First-principles data

r²SCAN+U gives rhombohedral lithium manganese fluoride LiMnF3 (R-3) a calculated least direct gap of 4.46 eV.